Calculated properties

According to HSE06 hybrid DFT, CdSiAs2(110)/GaAs(110) (remark: not checked against measurements) has a valence band offset (CdSiAs2 relative to GaAs) of -0.18 eV and a conduction band offset (CdSiAs2 relative to GaAs) of -0.05 eV.
According to r²SCAN+rVV10 with HSE06 band edges, Fdd2 Sr3As4(110) on Fm-3m CrN(100) has a valence band offset (Sr3As4 relative to CrN) of 0.39 eV and a conduction band offset (Sr3As4 relative to CrN) of -0.10 eV.
According to r²SCAN+rVV10 with HSE06 band edges, DyNiSb(100)/Te(10-10) (remark: 4f levels left out) has a valence band offset (DyNiSb relative to Te) of 0.04 eV and a conduction band offset (DyNiSb relative to Te) of 0.06 eV.
At the r²SCAN+rVV10 with HSE06 band edges level, hexagonal BN(0001)/CaGa4O7(20-1) shows a valence band offset (BN relative to CaGa4O7) of 0.16 eV and a conduction band offset (BN relative to CaGa4O7) of 1.20 eV.
At the HSE06 hybrid DFT level, CuAlSe2(110)/AlP(110) shows a valence band offset (CuAlSe2 relative to AlP) of 0.33 eV.
At the r²SCAN+rVV10 with HSE06 band edges level, Pnma BiF3(100) on Pnma GeS(100) shows a valence band offset (BiF3 relative to GeS) of -2.92 eV.
According to r²SCAN+rVV10 with HSE06 band edges, orthorhombic BaTiO3(010)/RuIn3(101) has a valence band offset (BaTiO3 relative to RuIn3) of -3.30 eV and a conduction band offset (BaTiO3 relative to RuIn3) of -0.34 eV.
At the r²SCAN+rVV10 with HSE06 band edges level, P-3m1 CaMg2As2(0001) on Pnma MoO3(100) shows a valence band offset (CaMg2As2 relative to MoO3) of 2.81 eV and a conduction band offset (CaMg2As2 relative to MoO3) of 1.45 eV.
At the r²SCAN+rVV10 with HSE06 band edges level, GaP(100)/SiO2(001) (P4_12_12) shows a valence band offset (GaP relative to SiO2) of 3.41 eV and a conduction band offset (GaP relative to SiO2) of -1.94 eV.
At the r²SCAN+rVV10 with HSE06 band edges level, P63mc MgTe(10-10) on P-3m1 SrMg2As2(0001) shows a valence band offset (MgTe relative to SrMg2As2) of -0.92 eV and a conduction band offset (MgTe relative to SrMg2As2) of 0.33 eV.
At the r²SCAN+rVV10 with HSE06 band edges level, SrTa2O6(001)/SrN2O6(110) shows a valence band offset (SrTa2O6 relative to SrN2O6) of 0.72 eV and a conduction band offset (SrTa2O6 relative to SrN2O6) of -0.26 eV.
At the r²SCAN+rVV10 with HSE06 band edges level, ZnGa2O4(100)/tetragonal HfO2(001) shows a valence band offset (ZnGa2O4 relative to HfO2) of -0.18 eV and a conduction band offset (ZnGa2O4 relative to HfO2) of -2.06 eV.